We ran r²SCAN+SOC on rhombohedral PdAu2Zn2 (space group R-3m, rhombohedral) (remark: doubtful: it includes the strain energy of another functional's geometry) and found that its formation enthalpy is -0.33 eV per atom.

We ran r²SCAN+rVV10 on Ta2Ni3 (space group P4/nmm) and found that its formation enthalpy is -0.28 eV per atom.

We ran HSE on trigonal Ti2SnO6 (space group P-31m, trigonal) and found that its formation enthalpy is -2.65 eV per atom.

We ran mBEEF on orthorhombic TiNiAl2 (space group Cmcm, orthorhombic) (remark: doubtful: it includes the strain energy of another functional's geometry) and found that its formation enthalpy is -0.58 eV per atom.

We ran r²SCAN on Ti4Ru6Bi2SbAs (space group Cm) and found that its formation enthalpy is -0.42 eV per atom.

We ran PET-MAD-S 1.6 (machine-learned potential) on tetragonal Cs2PbCl2At2 (space group I4/mmm, tetragonal) and found that its formation enthalpy is -1.63 eV per atom.

We ran GGA-PBEsol on rhombohedral CuHfNS (space group R-3m, rhombohedral) and found that its formation enthalpy is -1.17 eV per atom.

We ran HSE on rhombohedral VMo6 (space group R-3m, rhombohedral) (remark: doubtful: it includes the strain energy of another functional's geometry) and found that its formation enthalpy is -0.07 eV per atom.

We ran r²SCAN+SOC on tetragonal TaMo2 (space group P4/mmm, tetragonal) and found that its formation enthalpy is -0.17 eV per atom.

When tetragonal SrAl2Te4 (space group P4/nbm, tetragonal) is calculated with r²SCAN, the formation enthalpy is -1.02 eV per atom.

When Y2PtAs2 (space group P63mc) is calculated with HSE (remark: doubtful: it includes the strain energy of another functional's geometry), the formation enthalpy is -1.57 eV per atom.

We ran PET-MAD-S 1.6 (machine-learned potential) on monoclinic SnGeSe2S (space group P2_1, monoclinic) (remark: doubtful: it includes the strain energy of another functional's geometry) and found that its formation enthalpy is -0.39 eV per atom.

When rhombohedral ordered CdSe0.125Te0.875 (space group R3m, rhombohedral) is calculated with PET-OMat-S (machine-learned potential), the formation enthalpy is -0.48 eV per atom.

We ran SevenNet-0 (machine-learned potential) on triclinic Cu3Ta2O8 (space group P-1, triclinic) (remark: not the ground state) and found that its formation enthalpy is -1.76 eV per atom.

When orthorhombic La4Ti2Zn2Bi3AsO4 (space group Fmm2, orthorhombic) is calculated with r²SCAN+D3(BJ) (remark: doubtful: it includes the strain energy of another functional's geometry), the formation enthalpy is -1.91 eV per atom.

When orthorhombic CsK2Li3Se3O12 (space group Imm2, orthorhombic) is calculated with SCAN+rVV10 (remark: doubtful: it includes the strain energy of another functional's geometry), the formation enthalpy is -1.59 eV per atom.

When Sr2Zn6Ga3 (space group P-62m) is calculated with MACE-MPA-0 (machine-learned potential), the formation enthalpy is -0.27 eV per atom.

When tetragonal Rh2NiGa3 (space group P4/mmm, tetragonal) is calculated with r²SCAN, the formation enthalpy is -0.59 eV per atom.

When GeBi2S4 (space group R-3m) is calculated with HSE (remark: doubtful: it includes the strain energy of another functional's geometry), the formation enthalpy is -0.26 eV per atom.

When tetragonal MoCu (space group P4/mmm, tetragonal) is calculated with r²SCAN+SOC, the formation enthalpy is 0.25 eV per atom.

When orthorhombic LaY2Ag6Al6 (space group Fmmm, orthorhombic) is calculated with HSE, the formation enthalpy is -0.33 eV per atom.

When orthorhombic BaMgAl2Si (space group Imm2, orthorhombic) is calculated with r²SCAN, the formation enthalpy is -0.30 eV per atom.

We ran mBEEF on monoclinic Fr2Zn2Te3 (space group C2/m, monoclinic) (remark: doubtful: it includes the strain energy of another functional's geometry) and found that its formation enthalpy is -0.78 eV per atom.

When monoclinic SrAs3 (strontium triarsenide) (space group C2/m, monoclinic) is calculated with OFR2 (remark: doubtful: it includes the strain energy of another functional's geometry), the formation enthalpy is -0.67 eV per atom.

When trigonal ScU3Co6Ge2 (space group P3m1, trigonal) is calculated with GGA-PBEsol, the formation enthalpy is -0.41 eV per atom.

We ran GGA-PBEsol on HfTi3Ru2 (space group Amm2) and found that its formation enthalpy is -0.48 eV per atom.

We ran PET-OMAD-S (machine-learned potential) on rhombohedral Sc2BiSe (space group R3m, rhombohedral) and found that its formation enthalpy is -1.18 eV per atom.

We ran RPA@r²SCAN on Ti3Pd3SiGe2 (space group P-62m) and found that its formation enthalpy is -0.75 eV per atom.

We ran GGA-PBEsol on monoclinic Sc6N5 (space group C2/m, monoclinic) and found that its formation enthalpy is -1.93 eV per atom.

We ran HSE on rhombohedral W4Ni9 (space group R-3m, rhombohedral) (remark: doubtful: it includes the strain energy of another functional's geometry) and found that its formation enthalpy is 0.18 eV per atom.

When trigonal ordered Zr0.5Ti0.5As (space group P-3m1, trigonal) is calculated with DFT-LDA (remark: doubtful: it includes the strain energy of another functional's geometry), the formation enthalpy is -1.15 eV per atom.

When monoclinic Sc4AsTe4 (space group C2/m, monoclinic) is calculated with GGA-PBEsol, the formation enthalpy is -1.31 eV per atom.